Simulation summary

PBEsol predicts that Rb₂SeBr₄ (space group I4/mmm) has a static dielectric constant of 7.
HSEsol gives Y₃InO₆ (space group R3) a transverse speed of sound in a polycrystal of 3.403 km/s and an elastic Debye temperature of 474.0 K.
PET-MAD-S 1.6 (machine-learned potential) gives ZnO (space group P6₃mc) (-0.5% (112̄0) biaxial strain) a lowest optical phonon at the zone centre (negative if imaginary) of 29.64 cm⁻¹.
HSE06 predicts that Cs₃Ag₂Cl (space group P4/mmm) has a formation energy of -0.6 eV/atom.
HSE06 gives MgCdHg₂S₄ (space group I4̄2m) (lattice parameters set to MgCdHg₂Se₄ values) a theoretical band gap of 1.4 eV.
HSEsol gives Lu₃FeSb (space group Pm3̄m) a lowest optical phonon at the zone centre (negative if imaginary) of 60.31 cm⁻¹.
HISS predicts that TaNi₄ (space group I4/m) (remark: without LO-TO splitting) has a highest zone-center phonon frequency of 254 cm-1.
PBEsol predicts that Ba₂Au₂Sn (space group Immm) (+1.5% (100) biaxial strain) has a density of states within about 0.2 eV of the Fermi level of 0.354 states/eV per atom, an energy relative to the unstrained cell of 2.507 meV/atom and a mean in-plane stress, positive in tension of 0.905 GPa.
r2SCAN0 predicts that LiBa₄AuC₂O₁₀ (space group I4̄2m) has a volume of 14 Å³/atom.
r2SCAN+rVV10 gives Sn2Pb4SiO8 (space group I-4m2) a volume of 19 Å³/atom.
LDA predicts that rock-salt ZnS (space group Fm3̄m) has a density of states within about 0.2 eV of the Fermi level of 0.232 states/eV per atom and a mean Fermi velocity of 4.120 10⁵ m/s.
optB88-vdW gives Cu₄Si (space group I4/m) (uniaxially strained by +1.5% along [001]) a volume of 12 Å³/atom.
PBEsol predicts that ordered Mg₀.₇₅Cd₀.₂₅Se (space group R3̄m) (lattice parameters set to Mg₃ZnSe₄ values) has a lowest optical phonon at the zone centre (negative if imaginary) of 71.73 cm⁻¹, a mean electronic relative permittivity of 7.599 and a long-wavelength refractive index (mean over directions) of 2.757.
HSE06 gives MgZn₄Se₃Te₂ (space group Cm) (-1% (001) biaxial strain) a theoretical band gap of 2.2 eV.
HSE06 gives Mg₂Al (space group P6₃/mmc) (remark: doubtful: it includes the strain energy of another functional's geometry) a formation energy of 0.0 eV/atom.
PBEsol predicts that LaWN3 (space group P21/m) has a static dielectric constant of 26.